compound  space group  method  result  observed
La2US5  No. 62  r2SCAN  sizes of spin moments (with spin-orbit coupling, U) 1.74 μB; net spin moment (with spin-orbit coupling) 1.88 μB per formula unit  -
CrNi$_{12}$Pt$_3$  P4/mmm  r2SCAN  volume 12 Å³ per atom  -
YMgZr$_2$N  P4/mmm  r2SCAN  states at the Fermi level 0.49 per eV per atom  -
Sr$_2$GeO$_4$  Fddd  r2SCAN  quadrupole coupling size (Ge) 23.6 MHz; highest NQR line (Ge) 3.84 MHz; field gradient Vzz (O) 8.18 ×10²¹ V/m²; field gradient's asymmetry (O) 0.20; quadrupole coupling size (O) 5.06 MHz; highest NQR line (O) 1.51 MHz  -
Cs$_4$La$_3$CeS$_8$  R$\bar{3}$m  r²SCAN+rVV10  volume 32 Å³ per atom  -
CaVP4O12  C2/c  r²SCAN+U  formation energy -2.6 eV per atom  -
NiPt5  P-62m  r2SCAN  theoretical band gap 0.0 eV  -
Zr$_2$AgGa$_3$  Cm  r2SCAN  electrons per atom (filled shells, Ga 4p) 2.4; band centre from the Fermi level (filled shells, Ga 4p) -3.24 eV  -
FeCo$_7$  P4/mmm  r2SCAN  interband ε2 (0.5 eV) 35; interband ε2 (0.75 eV) 31; interband ε2 (1 eV) 27; interband ε2 (1.25 eV) 23; interband ε2 (1.5 eV) 21; interband ε2 (2 eV) 23  -
Sr$_6$Ga$_5$N  R$\bar{3}$c  r2SCAN  shear modulus 25.0 GPa; Young's modulus 61.6 GPa; Poisson ratio 0.23; density 4.45 g/cm³; hydrostatic bulk modulus 38.4 GPa; universal anisotropy index 0.27  density 4.4 g/cm³ (trigonal, X-ray density)
Ac$_2$OsO$_6$  P2$_1$/c  r²SCAN shifted to the HSE06 gap  refractive index at long wavelengths 2.28; electronic permittivity 5.18; refractive index at 589 nm 2.40; birefringence at long wavelengths 0.241; birefringence at 589 nm 0.352; onset of direct absorption at 1 per μm 1.61 eV  -
WFe$_2$Ni$_9$  P4/mmm  r2SCAN  states at the Fermi level per eV per atom of its element (W 5d) 0.69; states at the Fermi level per eV per atom of its element (Fe 3d) 0.43; states at the Fermi level per eV per atom of its element (Ni 3d) 0.42  -
Mg$_3$Ag$_4$Al  R$\bar{3}$m  r2SCAN  mean Bader charge (Mg) 1.57 e; mean Bader charge (Ag) -1.38 e; mean Bader charge (Al) 0.82 e  -
La$_2$Cu$_2$Ga  Immm  r2SCAN  electrons per atom (filled shells, La 5d) 2.3; band centre from the Fermi level (filled shells, La 5d) -1.93 eV; electrons per atom (filled shells, La 4f) 0.2; band centre from the Fermi level (filled shells, La 4f) -1.47 eV; electrons per atom (filled shells, Cu 3d) 9.7; band centre from the Fermi level (filled shells, Cu 3d) -3.30 eV  -
CsMnS2  C2/c  r²SCAN+rVV10  mean Bader charge (Cs) 0.83 e; mean Bader charge (Mn) 1.18 e; mean Bader charge (S) -1.01 e  -
Li$_5$VO$_4$  P$\bar{1}$  r²SCAN+U shifted to the HSE06 gap  onset of direct absorption at 1 per μm 3.23 eV; theoretical onset above band gap 0.06 eV; onset of direct absorption at 10 per μm 5.31 eV; direct absorption at 589 nm 0.00 per μm; efficiency of an ideal solar cell 0.5 μm thick by direct absorption 0.9 %  -